Calculated properties

gas-phase dissociative electron attachment e⁻ + Mg(NMe2)2 → Mg(NMe2) + NMe2⁻ | ωB97M-V//ωB97X-D3(BJ) (remark: not checked against measurements) | 0 K thermochemical threshold energy: 2.44 eV
(0001) face of bare ruthenium, ordered monolayer of the carboxylic acid C12H24O2 (R-COOH → RCOO* + ½ H2, R = undecyl), packing density 5.29 molecules/nm², 1 per supercell | BEEF-vdW on rev-vdW-DF2 geometries (remark: this kind of calculation missed its lab check; such changes were mostly too negative) | overlayer-induced change in work function ΔW: -1.60 eV
V_Si near the interface of 4H-SiC with SiO2 on both polar c-plane faces, 1.3 Å beneath the SiO2-covered (000-1) C face of 4H-SiC, interface 2, site coordinated to 4 C | HSE06 hybrid DFT (remark: one site in one model; a metastable level; the defect moves or rebonds away from this site; this method missed its lab check; includes rebonding) | ε_vert(-1 → 0) − E_VBM of 4H-SiC: 1.86 eV | Franck-Condon relaxation energy in charge state 0 after the vertical transition from -1: 0.62 eV | total mass-weighted displacement, 0/-1: 7.7 amu^½ Å
alpha-quartz SiO2 (P3221), As on Si's site next to B on Si's site, charge -1, spin 1/2, about C1 symmetry, nucleus: O with 1 B at 1.49 Å and 1 As at 1.77 Å, 1.77 Å from the atom with the most spin | r2SCAN on HSE06 geometries (remark: this charge is never the stable one; in a test radical the isotropic part was over 25% off the all-electron value) | Fermi contact hyperfine coupling a_iso of ¹⁷O: -81.6 MHz | b(¹⁷O) in A∥ = a + 2b: -51.7 MHz
the reaction Mo(NH2)F6* → Mo(HF)(NH)F5* on Mo/N-terminated β-Mo2N(001) | r2SCAN+rVV10//rev-vdW-DF2 (remark: this method puts whole depositions too far uphill; may include the slab's own magnetism; a bond is so stretched that an adsorbate may be little more than its pieces) | reaction energy relative to isolated adsorbed species, without coadsorbate interactions: 0.71 eV
sapphire (aluminum(III) oxide), O_i–O_i, charge 0, C2 symmetry, local vibrational mode: the 2nd highest of 4 found about its light atoms, shared by the defect's O and O | r2SCAN meta-GGA (remark: the structure may be metastable in r2SCAN) | fraction of the mode's kinetic energy on one of the two O atoms of the defect: 0.32 | fraction of the mode's kinetic energy on an O atom 1.37 Å from the defect O (larger fraction of 2 such atoms): 0.30 | modal KE fraction on the other defect O: 0.19 | fractional contribution to the mode kinetic energy from the lesser contributor of 2 oxygen atoms 1.37 Å from the defect's oxygen: 0.18 | tilt of the oscillation direction away from the c-axis for one of the two O atoms of the defect complex: 21 degrees
the aqueous oxidation of the Ga-As bond of Ga(OH)2(H2O)-AsH2 (a cluster model of GaAs) by H2O2, 2 further explicit waters, etchant at 1 mol/L, multistep oxidation | ωB97M-V/SMD//B3LYP-D4 (remark: this method missed its lab check; B3LYP-D4 and ωB97M-V disagree, so the saddle may be misplaced; probably too high, as this functional overestimates saddles with a long O-O bond; the metal has fewer neighbors than in many solids, so may react far more easily than its film; the metal may hold too few waters; ωB97M-V's barriers on metals are below measured ones) | gas-phase electronic contribution to the activation free energy at 25 °C: -5.5 kJ/mol | continuum solvation term of the activation Gibbs energy ΔG‡ at 25 °C: 62.6 kJ/mol | ZPE correction to the activation free energy at 25 °C: -0.9 kJ/mol | thermal contribution to the activation enthalpy (excluding zero-point energy) at 25 °C: -1.7 kJ/mol | entropic contribution (−TΔS‡) to the Gibbs free energy of activation at 25 °C: 55.7 kJ/mol
wurtzite gallium mononitride (P63mc), Ti_Ga, charge +1, atom: N with 1 Ti at 1.93 Å and 3 Ga at 1.99 Å, 1.9 Å from the defect | PBEsol ΔSCF on r2SCAN geometries (remark: such values missed their lab check) | N 1s core-level shift relative to the perfect crystal: 0.47 eV
TaN (P-6m2), Si migration by the vacancy mechanism, on N's site, paired with a vacancy of N | optB86b-vdW on r2SCAN geometries (remark: not checked against measurements; activation energies built on it missed their lab check) | migration barrier within the (001) plane: 4.21 eV | upper-bound activation energy for migration in three dimensions: 7.16 eV | highest transition-state energy among the impurity hops, referenced to the ground-state impurity–vacancy complex: 2.91 eV
amorphous Ga2O3, O atom (bonded to 3 Ga; 2.95 Å from the defect) at an O vacancy (charge 0; the missing O was bonded to 3 Ga; nearest metals Ga at 1.5 Å, Ga at 1.6 Å, Ga at 2.2 Å, Ga at 3.4 Å and Ga at 3.5 Å) | r2SCAN meta-GGA (remark: not checked against measurements; a learned potential made the glass; with the core hole its sign may differ) | initial-state O 1s binding energy relative to the average for oxygen in the defect-free film: -0.21 eV | initial-state ΔBE(O 1s) vs. the same atom without the defect: -0.19 eV
bond scission in CH3CHCH2* yielding CH3CHCH* + H* on hexagonal MoSi2(10-11) terminated by Si atoms | harmonic transition-state theory on rev-vdW-DF2 (remark: this method missed its lab check on barriers) | decadic logarithm of the forward rate coefficient in s⁻¹ at 200 °C: 6.4 | decadic logarithm of the forward rate coefficient in s⁻¹ at 300 °C: 7.5 | decadic logarithm of the forward rate coefficient in s⁻¹ at 400 °C: 8.2 | log10 k_b (s⁻¹ per site, unit coverages) at 300 °C: 7.2 | log10 of the fraction of gas-phase collisions with the surface that lead to reaction at 300 °C: 0.0
(111)Si/SiO2 structure, Si atom (bonded to 1 H at 1.64 Å and 3 Si at 2.34 Å; bonded to the added H; 4.2 Å into the Si from the interface) at interstitial H (charge +1; 2.6 Å into the Si from the interface) in a stack | HSE06 hybrid DFT (remark: one small model of the interface) | ground-state intrinsic atomic orbital (IAO) charge on the silicon atom: 0.23 e
W on Ti's site in amorphous Ti42C17N41, mean over sites | PBEsol on r2SCAN geometries (remark: not checked against measurements; a learned potential made the glass) | substitutional defect formation energy (bulk W and bulk Ti reservoirs): 2.16 eV
the aqueous cleavage of the Si-C bond of Si(CH2SiH3)2(OH)-CH2SiH3 (a cluster model of SiC or SiCO) by HF, 3 further explicit waters, etchant at 1 mol/L, dissociative path | ωB97M-V/C-PCM//B3LYP-D4 (remark: this method missed its lab check) | relative Gibbs energy of the pre-reactive complex (25 °C, separated reactants as zero): 19.4 kJ/mol | Gibbs free energy change from the isolated reactants to the first transition state, which involves hydrogen transfer, at 25 °C: 154.6 kJ/mol | free energy ΔG of the first reaction intermediate (scissile bond intact) relative to the separate reactants at 25 °C: 147.9 kJ/mol | relative Gibbs free energy of intermediate 2 at 25 °C (bond broken and not replaced, separated reactants = 0): 123.9 kJ/mol | ΔG_PC relative to isolated reactants (T = 25 °C): -84.6 kJ/mol
gaseous [ZnH(OMe)]2 | PBE0-D3(BJ) | electric dipole moment: 0.10 D | HOMO energy level: -7.75 eV | calculated HOMO–LUMO gap: 7.46 eV | E_ZPVE: 254.0 kJ/mol | standard molar entropy S°_m(298 K): 443 J/(mol K) | strongest IR band position (harmonic): 1124 cm⁻¹
H–I bond breaking in HI* to yield H* and I* on Si-terminated PtSi(011) (crystal axes b < a < c) | harmonic transition-state theory on r2SCAN+rVV10//rev-vdW-DF2 (remark: the same calculation in rev-vdW-DF2 missed its lab check on barriers; the saddle is mainly another motion than the bond's breaking) | decadic logarithm of the forward rate coefficient in s⁻¹ at 200 °C: 12.0 | decadic logarithm of the forward rate coefficient in s⁻¹ at 300 °C: 11.9 | decadic logarithm of the forward rate coefficient in s⁻¹ at 400 °C: 11.9 | log10 k_b (s⁻¹ per site, unit coverages) at 300 °C: -6.8 | log10 of the fraction of gas-phase collisions with the surface that lead to reaction at 300 °C: -0.3
isolated Ti⁰–In⁰ atom pair, lowest state identified, spin-unrestricted SCF | scalar-relativistic PBE0 (remark: unlike r2SCAN's) | N↑ − N↓ at 1.8 Å separation: 5
bare cobalt(0001), reaction Mo(MeCp)(CO)2(NO) → C8H6MoNO3* + H* (by C-H scission; Mo(MeCp)(CO)2(NO) = dicarbonyl(methylcyclopentadienyl)(nitrosyl)molybdenum), at a gas pressure of 10 Pa, in a 0.84 nm² simulation cell | transition-state theory on rev-vdW-DF2//r2SCAN+rVV10 (remark: this method missed its lab check on sticking probabilities; assumes that the H is carried off; other bonds change too; with estimated vibrations) | log10 of the net rate per site in s⁻¹ at 150 °C, ignoring competing reactions: 0.5 | log10 of the net rate per site in s⁻¹ at 250 °C, ignoring competing reactions: 2.9 | log10 of the net rate per site in s⁻¹ at 350 °C, ignoring competing reactions: 4.0 | log10 of the net rate per site in s⁻¹ at 450 °C, ignoring competing reactions: 4.1
single gas-phase pair of neutral Sc atoms, b = 0 trajectory on the lowest electronic state found, as a function of relative translational energy | scalar-relativistic r2SCAN (remark: not checked against measurements) | minimum interatomic separation R_min in a collision at 1 eV: 1.794 angstrom | minimum interatomic separation R_min in a collision at 3 eV: 1.667 angstrom | minimum interatomic separation R_min in a collision at 10 eV: 1.459 angstrom | minimum interatomic separation R_min in a collision at 30 eV: 1.222 angstrom | minimum interatomic separation R_min in a collision at 100 eV: 0.939 angstrom | minimum interatomic separation R_min in a collision at 300 eV: 0.711 angstrom
TiN(111) + 1 ML O (next-layer N sites) + 1/3 ML H (on O), reaction O-H* + HfCl4 → O-HfCl3* + HCl at a full inhibitor layer of trimethoxy(propyl)silane (bound by Si(nPr)(OMe)3 + H* → SiC5H13O2* + CH4O; 1.8 per nm²), less one molecule per cell,, 1.62 nm² surface unit cell | r2SCAN+rVV10 | Bader atomic charge of the H atom taking part in the reaction, at the transition state: 0.42 e | Bader atomic charge of the Hf atom taking part in the reaction, at the transition state: 2.54 e | Bader atomic charge of the Cl atom taking part in the reaction, at the transition state: -0.42 e
interstitial B at the Al3Sc(111)/Ti-terminated TiN(111) coincidence interface, one solute per 0.87 nm² of interface, lattice-matched at 1:4 surface cells with a 0° twist, mismatch strain of -3.4% and -3.4% taken up by TiN | RPBE (remark: the same calculation in r2SCAN missed its lab check; an idealized interface, with no sites tried inside the TiN; the conductor would break within itself first) | Rice-Wang change in cleavage work per impurity atom (negative when embrittling), impurity left on the Al3Sc side of the cleaved interface: -0.35 eV
diamond-cubic germanium, Ti_Ge, at the measured lattice, charge 0, atom: Ge with 3 Ge at 2.45 Å and 1 Ti at 2.52 Å, 2.5 Å from the defect | HSE06 ΔSCF on r2SCAN geometries (remark: such values missed their lab check; one k-point can split like atoms by about 0.3 eV) | Ge 2p core-level shift relative to the perfect crystal: -0.49 eV
Al2O3 on 4H-SiC(0001), Al atom (bonded to 4 O at 1.78 to 1.86 Å; 5.3 Å into the amorphous Al2O3 from the interface at the C face (000-1) of 4H-SiC) in a stack | PBEsol ΔSCF on HSE06 geometries (remark: atoms' shifts narrowly missed their lab check; one small model of the interface; the frozen core made Al's shifts 12% off in test molecules) | Al 2p binding energy shift relative to the average inside the amorphous Al2O3: 0.51 eV | Al 2p binding energy shift without final-state screening, measured from the average line inside the amorphous Al2O3: 0.48 eV | final-state contribution to the Al 2p core-level shift relative to the mean line inside the amorphous Al2O3: 0.03 eV
AlN(0001), with NH2 on three in four of the top Al atoms and NH3 on the rest, reaction N-H* + MoO2Cl2 → N-MoO2Cl* + HCl, 1.00 nm² cell | ωB97M-V//r2SCAN+rVV10 (remark: r2SCAN+rVV10 missed its lab check on barriers; a higher saddle may lie on the way; a lower path may exist; includes a surface proton's move; other bonds change too; the polar slab has an unscreened field; the saddle may be that of another motion) | activation barrier relative to the adsorbed state: 0.63 eV
In-Ga-Zn oxide (amorphous, 1:1:4 metal atomic ratio), O atom (bonded to 1 In, 1 Ga and 2 Zn; 2.85 Å from the defect) (the higher in coupling of 2 such) at an O vacancy (charge 0; the missing O was bonded to 1 Ga and 2 Zn; nearest metals Ga at 1.5 Å, Zn at 1.7 Å, Zn at 1.7 Å, Zn at 3.4 Å and Zn at 3.4 Å) | LAK on r2SCAN geometries (remark: such values missed their lab check; a learned potential made the glass) | nuclear quadrupole coupling constant C_Q of ¹⁷O: 3.01 MHz
Co/Si-terminated CoSi(100) with one Co atom 0.9 Å below the surface replaced by Zn, structural relaxation displaces zinc from the site | r2SCAN+rVV10 on rescaled rev-vdW-DF2 geometries (remark: the same calculation in rev-vdW-DF2 missed its lab check on pure metals; the slab may have a lower magnetic state; the clean slab may be magnetic) | Zn-for-Co substitutional energy E_subst (reference states: pure solid Zn, pure ferromagnetic solid Co): 0.81 eV
N_O substitutional defect in an Pt(111)/amorphous ZrO2/Pt(111) metal-insulator-metal stack, interface #1, 1.0 Å from the electrode's outermost atomic layer, first shell of 1 Pt and 3 Zr, 9.9×10¹³/cm² | r2SCAN meta-GGA (remark: one site in one model; the defect moves or rebonds away from this site; includes a wider rearrangement of the stack; not checked against measurements) | formation energy with the electron reservoir at the electrode Fermi level and N2 and O2 molecules as the atomic reservoirs: 2.48 eV
In-Ga-Zn oxide (amorphous, 4:1:1 metal atomic ratio), Ga atom (neighbours O at 1.89, 1.91, 1.93 and 2.05 Å; nearest metal Ga at 2.86 Å; 1.9 Å from the defect) with the most spin in its sphere at an O vacancy holding one H (charge 0; as H on metal; the missing O was bonded to 3 In and 1 Zn; nearest metals In at 1.9 Å, Ga at 1.9 Å, In at 2.5 Å, In at 3.0 Å and Zn at 3.0 Å) | HSE06 on r2SCAN geometries (remark: not checked against measurements; a learned potential made the glass; the structure isn't a minimum in HSE06; it may ionize in a larger cell; this method's Ga and In couplings were 30 to 70% too small in two measured radicals; the isotropic part lacks core polarization; this form is never the stable one in HSE06) | isotropic average Tr(A)/3 of the ⁶⁹Ga hyperfine tensor: 1123 MHz | gallium-69 principal hyperfine value of least magnitude: 1070 MHz | principal ⁶⁹Ga hyperfine coupling constant of intermediate magnitude: 1071 MHz | largest-magnitude ⁶⁹Ga A-tensor principal component: 1228 MHz
magnesium monoxide (Fm-3m), Li_Mg, lowest-energy configuration for each charge state | HSE06 hybrid DFT (remark: not checked against measurements) | Ω_rel for q = -1 with E_F at the valence-band maximum: 0.3 Å3 | relaxation volume in charge state -1 with the Fermi level at the conduction band minimum: -10.0 Å3 | sensitivity of the defect formation energy to biaxial tensile strain in the (001) plane, charge state -1, electron chemical potential at the VBM: -4 meV/% | strain coefficient of the formation energy for uniaxial stress along [110], tension positive, charge state q = -1, E_F = VBM: -2 meV/%
reaction Cu(Cp)* → Cu* + (Cp)* on Al-terminated θ-CuAl2(001) | harmonic transition-state theory on optB88-vdW//rev-vdW-DF2 (remark: the same calculation in rev-vdW-DF2 missed its lab check on barriers; the saddle has no imaginary mode on a rigid slab; the surface itself rearranges) | decadic logarithm of the forward rate coefficient in s⁻¹ at 200 °C: 8.5 | decadic logarithm of the forward rate coefficient in s⁻¹ at 300 °C: 9.1 | decadic logarithm of the forward rate coefficient in s⁻¹ at 400 °C: 9.6
amorphous InGaZnO4 surface at a coverage of 6.9 OH per nm², Ta atom (in Cl4Ta; bonded to 4 Cl, and to 2 O of the surface) of reacted TaCl5 (split into Cl4Ta (on In and O) and Cl (on Ga)), adsorbate coverage of 0.86 per nm² | PBEsol ΔSCF on r2SCAN+rVV10 geometries (remark: its lab check passed, but had no case like this; one small patch, and a learned potential made the glass; the surface is metastable, as it has a lower form; its calibration, in a metal, may not carry over; other products may be lower; less sure for a transition metal in a compound) | Ta 4f7/2 XPS peak position on a binding-energy scale zeroed at the adsorbate-free surface's vacuum level and calibrated with one measured line: 30.67 eV
B2 YAu (Pm-3m), r2SCAN structure | r2SCAN + SOC | ρ₀ × λ, isotropic constant electron mean free path: 13.3 ×10⁻¹⁶ Ω m²